CdZnK2O3 [P2_1, No. 4]; r²SCAN (remark: doubtful: it includes the strain energy of another functional's geometry); energy of mixing from K2Cd2O3 and K2Zn2O3 in the P21/c structure: -4.084 meV/atom